Formula & Space group & System & Theory & Separation between the sulfur atom and each of its 4 nearest boron atoms [angstrom] & S–B bond-stretching force constant (4 nearest B neighbours) [eV/Å²] \\
\hline
cubic BAs & F-43m & S on As's site, charge +1 & DFT (r2SCAN) & 2.03 & 2.9 \\